DFT results

Q: What does r2SCAN give for CdZn4O5 [#119]?
A: The electron effective mass for density of states calculations is 0.15 m0, the hole density-of-states effective mass is 3.71 m0, the minimum CB to CB+1 separation ΔE_min around the CBM is 2.08 eV, the minimum directional electron effective mass is 0.16 m0, the electron effective mass in the heaviest direction is 0.16 m0 and the splitting between the spin-up and spin-down conduction band minima is 0.00 eV.

Task: estimate the r2SCAN result for CaCu2S2 [#164].
Answer: electron effective mass for density of states calculations 0.23 m0, hole density-of-states effective mass 1.49 m0, minimum CB to CB+1 separation ΔE_min around the CBM 0.86 eV, minimum directional electron effective mass 0.21 m0, electron effective mass in the heaviest direction 0.25 m0 and splitting between the spin-up and spin-down conduction band minima 0.00 eV

Task: estimate the r²SCAN+rVV10 result for TlTaWO6 [#46].
Answer: electron effective mass for density of states calculations 3.05 m0, hole density-of-states effective mass 11.01 m0, minimum CB to CB+1 separation ΔE_min around the CBM 0.07 eV, minimum directional electron effective mass 1.75 m0, electron effective mass in the heaviest direction 3.20 m0 and splitting between the spin-up and spin-down conduction band minima 0.00 eV

Q: What does r2SCAN give for NaPaO3 [#221]?
A: The electron effective mass for density of states calculations is 2.97 m0, the hole density-of-states effective mass is 2.29 m0, the minimum CB to CB+1 separation ΔE_min around the CBM is 0.39 eV, the minimum directional electron effective mass is 3.27 m0, the electron effective mass in the heaviest direction is 3.27 m0 and the splitting between the spin-up and spin-down conduction band minima is 0.00 eV.